hexagonal GeSb2Te4, conduction electrons
functional: HSE06 + SOC
absolute Seebeck coefficient S(T = 300 K) at doping level N = 1e+20 cm⁻³: -69 μV K⁻¹

Cu2ZnSiSe2S2 in #42, holes
functional: HSE06 + SOC
absolute Seebeck coefficient S(T = 300 K) at doping level N = 1e+18 cm⁻³: 497 μV K⁻¹
absolute Seebeck coefficient S(T = 300 K) at doping level N = 1e+19 cm⁻³: 304 μV K⁻¹
absolute Seebeck coefficient S(T = 300 K) at doping level N = 1e+20 cm⁻³: 149 μV K⁻¹
absolute Seebeck coefficient S(T = 300 K) at doping level N = 1e+21 cm⁻³: 80 μV K⁻¹

ordered GaSe0.75S0.25 in #186, holes
functional: HSE06 + SOC
absolute Seebeck coefficient S(T = 300 K) at doping level N = 1e+19 cm⁻³: 258 μV K⁻¹
absolute Seebeck coefficient S(T = 300 K) at doping level N = 1e+21 cm⁻³: 19 μV K⁻¹

β-CdP2 in P43212, electrons
functional: HSE06 + SOC
absolute Seebeck coefficient S(T = 300 K) at doping level N = 1e+18 cm⁻³: -520 μV K⁻¹
absolute Seebeck coefficient S(T = 300 K) at doping level N = 1e+19 cm⁻³: -323 μV K⁻¹
absolute Seebeck coefficient S(T = 300 K) at doping level N = 1e+20 cm⁻³: -141 μV K⁻¹
absolute Seebeck coefficient S(T = 300 K) at doping level N = 1e+21 cm⁻³: -36 μV K⁻¹

Ba3Ge2N2 in #11, conduction electrons
functional: r²SCAN + SOC
remark: The undoped crystal's own electrons and holes change the coefficient by 10 μV/K or more up to 10²¹ per cm³ at 300 K, up to 10²¹ at 600 K and up to 10²¹ at 900 K, and the second set's often at heavier doping and lower temperature too. Those values hang on the overlap, and on giving electrons and holes the same relaxation time. r2SCAN can close a real gap. HSE06 gives these bands no gap
absolute Seebeck coefficient S(T = 300 K) at doping level N = 1e+20 cm⁻³: -5 μV K⁻¹

YAsTe in #62, conduction electrons
functional: HSE06 + SOC
absolute Seebeck coefficient S(T = 300 K) at doping level N = 1e+18 cm⁻³: -6 μV K⁻¹
absolute Seebeck coefficient S(T = 300 K) at doping level N = 1e+19 cm⁻³: -6 μV K⁻¹

As2Se2S in #166, conduction electrons
functional: HSE06 + SOC
absolute Seebeck coefficient S(T = 300 K) at doping level N = 1e+21 cm⁻³: -37 μV K⁻¹

Ge2Sb2S5 in #164, holes
functional: HSE06 + SOC
absolute Seebeck coefficient S(T = 300 K) at doping level N = 1e+18 cm⁻³: -7 μV K⁻¹
absolute Seebeck coefficient S(T = 300 K) at doping level N = 1e+21 cm⁻³: 19 μV K⁻¹